| formula | functional | remark | result |
|---|---|---|---|
| PbSe(100) covered by TiN(100) | r2SCAN+rVV10 | this method failed a lab check: work of separation | interface separation energy 0.872 J/m² |
| NaF(100) covered by ZrS2(0001) | r2SCAN+rVV10 | - | interface separation energy 0.239 J/m²; shortest interatomic distance across the interface 2.99 angstrom; interfacial dipole -0.0325 eV |
| SiC(110) (F-43m) covered by MgAg(100) | r2SCAN+rVV10 | this method failed a lab check: work of separation | interface separation energy 2.07 J/m² |
| SiS2(110) covered by RuB2(110) | r2SCAN+rVV10 | this method failed a lab check: work of separation | interface separation energy 0.287 J/m² |
| SrTiO3(100) covered by Pt(100) | r2SCAN+rVV10 | this method failed a lab check: work of separation | interface separation energy 2.02 J/m² |
| SrTiO3(100) covered by Li3TaO4(001) | r2SCAN+rVV10 | - | interface separation energy 1.40 J/m²; shortest interatomic distance across the interface 1.94 angstrom; interfacial dipole -0.213 eV |
| Fm-3m Pt(111) on P6/mmm LaGa2(0001) | r2SCAN+rVV10 | - | interface separation energy 4.19 J/m²; shortest interatomic distance across the interface 2.67 angstrom; contact potential difference Φ(Pt) − Φ(LaGa2) 2.40 eV |
| ZnO(10-10) covered by CaMoO4(101) | r2SCAN+rVV10 | - | interface separation energy 0.945 J/m²; shortest interatomic distance across the interface 2.00 angstrom; interfacial dipole -1.16 eV |
| BeO(11-20) covered by AlTaO4(010) | r2SCAN+rVV10 | - | interface separation energy 2.16 J/m²; shortest interatomic distance across the interface 1.66 angstrom; interfacial dipole -0.535 eV |
| Fm-3m Be2C(111) on R-3m RbYS2(0001) | r2SCAN+rVV10 | - | interface separation energy 0.184 J/m²; shortest interatomic distance across the interface 3.38 angstrom; interfacial dipole 0.339 eV |
| ZnPtF6(01-12) covered by BaAgSb(0001) | r2SCAN+rVV10 | - | interface separation energy 1.65 J/m²; shortest interatomic distance across the interface 2.39 angstrom; interfacial dipole -6.11 eV |
| Ni(001)/SrSnO3(001) (orthorhombic perovskite structure) | r2SCAN+rVV10 | this method failed a lab check: a work of adhesion's change between two substrates | work of interfacial separation per unit area 2.24 J/m²; effective work of adhesion min(W_sep, 2γ_metal) 2.24 J/m²; equilibrium contact angle 103 degrees |